{"compound": "surface reaction CH3C(CH2)CH3(ads) + O(ads) → CH3C(CH2)CH2(ads) + OH(ads) on Mo(111)", "method": "rev-vdW-DF2", "remark": "not checked against measurements", "ΔEr (each adsorbed species calculated separately) [eV]": 0.24}
{"compound": "free-standing (110) slab of tetragonal (P42/nmc) HfO2 with 4 cation layers", "system": "2 O removed from each face of the 26 Å² slab cell with 2 F added for each one, indexed using cell edges of 3.6, 3.6 and 5.2 Å", "method": "HSE06 on r2SCAN+rVV10 geometries", "remark": "not checked against measurements", "parent bulk phase energy with the monoclinic (P21/c) bulk set to zero [meV per cation]": 154.7}